DFT results

* 1L-NbOBr2 in the NbOI2-type phase, at -4% biaxial strain, in a form with no polar shift, on the polar form's lattice: PBEsol (remark: not checked against measurements; it has no polar well) energy relative to the polar form 0.0 meV per 8-atom cell